{"formula": "NbCo3", "sg": "P63/mmc", "case": "Ti substituting for Nb, 1 in 6", "xc": "PBE", "remark": "doubtful", "DOS spin polarization near EF [%]": -44.31, "total spin moment ms of the cell [μB]": 11.31, "largest atomic spin magnetic moment [μB]": 0.830}
{"formula": "cubic ZnMn", "sg": "Pm3̄m", "case": "(110) surface plane, 4.2 Å film", "xc": "PBEsol", "remark": "doubtful", "DOS spin polarization near EF [%]": -64.69}
{"formula": "tetragonal NiCoFe₂", "sg": "P4/mmm", "case": "(110) surface plane, 8.2 Å film", "xc": "LDA", "remark": "doubtful", "DOS spin polarization near EF [%]": -62.06}
{"formula": "tetragonal Cu₂CeSiGe", "sg": "I4mm", "case": "(100) surface plane, 4.1 Å film", "xc": "PBEsol", "DOS spin polarization near EF [%]": 74.72}
{"formula": "CrAu3", "sg": "Pm-3m", "case": "(111) surface, 7.0 Å film", "xc": "r2SCAN", "DOS spin polarization near EF [%]": 30.69, "largest atomic spin magnetic moment [μB]": 4.068}
{"formula": "CrCo2Si", "sg": "Fm-3m", "xc": "PBEsol", "remark": "doubtful: the average over energy may be far from the value at the Fermi level itself, and can even change the other way", "DOS spin polarization near EF [%]": 95.73}
{"formula": "orthorhombic SnMnCu₂", "sg": "Cmcm", "case": "(001) surface plane, 4.3 Å film", "xc": "WC", "remark": "doubtful", "DOS spin polarization near EF [%]": 9.79}
{"formula": "L12 Ni3Fe", "sg": "Pm-3m", "case": "(111) surface, 6.0 Å film", "xc": "PBEsol", "remark": "doubtful", "DOS spin polarization near EF [%]": -54.43}
{"formula": "half-Heusler NiMnAs", "case": "(110) surface plane, 10.0 Å film", "xc": "r2SCAN", "remark": "doubtful: the average over energy may be far from the value at the Fermi level itself, and can even change the other way", "DOS spin polarization near EF [%]": 48.88}
{"formula": "triclinic MnSb₂Se₄", "sg": "P1̄", "xc": "r2SCAN+rVV10", "remark": "not the ground state; doubtful", "DOS spin polarization near EF [%]": 59.35}
{"formula": "tetragonal NiCo₂Nb", "sg": "P4/mmm", "case": "zirconium dopant on a niobium site (Zr_Nb), 12.5% Zr", "xc": "PBEsol", "remark": "doubtful: the average over energy may be far from the value at the Fermi level itself, and can even change the other way", "DOS spin polarization near EF [%]": -36.06}
{"formula": "MnPd4Zn", "sg": "P21/m", "case": "(010) surface, 4.1 Å film", "xc": "r2SCAN", "remark": "not the ground state; doubtful", "DOS spin polarization near EF [%]": -6.23}
{"formula": "orthorhombic SnVO₄", "sg": "Cmmm", "case": "neutral vanadium vacancy (Vac_V), 24-atom cell", "xc": "LAK", "DOS spin polarization near EF [%]": -79.20, "total spin moment ms of the cell [μB]": 1, "largest atomic spin magnetic moment [μB]": 0.448}
{"formula": "bunsenite (nickel oxide)", "xc": "PBE", "remark": "not the ground state", "DOS spin polarization near EF [%]": -12.11, "largest atomic spin magnetic moment [μB]": 1.450, "measured": "ordered moment 1.93 μB (for Ni)"}
{"formula": "Au₂Ti", "case": "film, in (001) orientation,, about 13 Å thick", "xc": "PBEsol", "remark": "doubtful: the cells may be in different spin or electronic states, so their differences needn't come from the stated change", "DOS spin polarization near EF [%]": -6.19}
{"formula": "cubic InCuAuCo", "sg": "F4̄3m", "case": "(110) surface plane, 4.3 Å film", "xc": "AM05", "remark": "doubtful", "DOS spin polarization near EF [%]": -70.11, "largest atomic spin magnetic moment [μB]": 1.349}